Simulation summary

W3Ni3C (Fd-3m) / DFT (r2SCAN) / lightness in the CIE L*a*b* color space 82 / CIELAB red-green coordinate a* 0.00 / CIELAB b* 5 / chroma in the CIE L*a*b* colour space 5
Ag$_3$CaSb$_2$ (Immm) / DFT (r2SCAN) / lightness in the CIE L*a*b* color space 78 / CIELAB red-green coordinate a* 0.00 / CIELAB b* -3 / chroma in the CIE L*a*b* colour space 3
Zn$_2$Ir$_4$Sr$_3$ (C2/m) / DFT (r2SCAN) / lightness in the CIE L*a*b* color space 73 / CIELAB red-green coordinate a* -2 / CIELAB b* 3 / chroma in the CIE L*a*b* colour space 3
Ga$_2$Pd$_2$YCa (P-3m1) / DFT (r2SCAN) / lightness in the CIE L*a*b* color space 82 / CIELAB red-green coordinate a* -2 / CIELAB b* 13 / chroma in the CIE L*a*b* colour space 13